Crystal	Space group	Functional	Cell volume per atom [Å3/atom]
CrGa16Bi7S32	I4, no. 79	r2SCAN	24.5